First-principles data

Pb₃SnSe₄ (Pmn2₁), neutral Pb on the Se site (site 3 of 3), relative to the pure elements, supercell of 32 atoms
functional: DFT (r2SCAN)
remark: doubtful
E_form: 2.40 eV

Hf₃Zr₂C₃N₂ (P1), neutral Hf on the Zr site (site 1 of 2), relative to the pure elements, supercell of 30 atoms
functional: PET-OMat-S (machine-learned potential)
E_form: -0.13 eV

MgCd2ZnSe4 (P-42m), neutral Mg-on-Zn antisite, 32-atom cell, from the pure elements
functional: DFT (r2SCAN)
E_form: -1.31 eV

HgZnSe₂ (Pmn2₁), neutral F interstitial, relative to the pure elements, supercell of 32 atoms
functional: MS0
remark: doubtful: it includes the strain energy of another functional's geometry
E_form: -1.27 eV

Mg₃Rh₂PdIn₃ (P6̄2m), neutral In vacancy, relative to the pure elements, supercell of 27 atoms
functional: DFT (PBEsol)
E_form: 1.92 eV

PbCd5S3Se3 (Cm), neutral S vacancy (next to 2 Cd and 2 Pb), 36-atom cell, from the pure elements
functional: r²SCAN+rVV10
remark: doubtful: it includes the strain energy of another functional's geometry
E_form: 2.26 eV

Pd₅SnSi (P4/mmm), neutral Si vacancy, relative to the pure elements, supercell of 28 atoms
functional: hybrid DFT (HSE06)
remark: doubtful: it includes the strain energy of another functional's geometry
E_form: 4.17 eV

Nb14MoRh (P4/mmm), neutral Nb vacancy (site 1 of 5), 32-atom cell, from the pure elements
functional: hybrid DFT (HSE06)
remark: doubtful: it includes the strain energy of another functional's geometry
E_form: 3.44 eV

ZrFe₆P₄ (P6̄m2), neutral Fe vacancy (12-fold site), relative to the pure elements, supercell of 33 atoms
functional: DFT-LDA
remark: doubtful: it includes the strain energy of another functional's geometry
E_form: 1.76 eV

SrYAgSTe2 (Cmcm), neutral Ag-on-Y antisite, 36-atom cell, from the pure elements
functional: DFT (PBEsol)
E_form: 5.15 eV

YAg₅ (F4̄3m), neutral Ag on the Y site, 24-atom cell, Ag-rich growth conditions
functional: DFT (PBEsol)
E_form: 1.23 eV

Mg2Cd4Se3Te3 (Cm), neutral Se vacancy (site 2 of 3), 36-atom cell, from the pure elements
functional: hybrid DFT (HSE06)
remark: doubtful: it includes the strain energy of another functional's geometry
E_form: 3.60 eV

CoMnO3 (R-3), neutral Mn interstitial, 40-atom cell, from the pure elements
functional: DFT (r2SCAN)
E_form: 1.16 eV

4H-germanium carbide (P6₃mc), neutral Ge vacancy (site 2 of 2), 32-atom cell, C-rich growth conditions
functional: DFT (r2SCAN)
E_form: 6.89 eV

Hf2AsP (P63/mmc), neutral As vacancy, 32-atom cell, from the pure elements
functional: DFT (r2SCAN)
E_form: 4.07 eV

ScPdP (Pnma), neutral Pd on the Sc site, relative to the pure elements, supercell of 24 atoms
functional: hybrid DFT (HSE06)
remark: doubtful: it includes the strain energy of another functional's geometry
E_form: 3.46 eV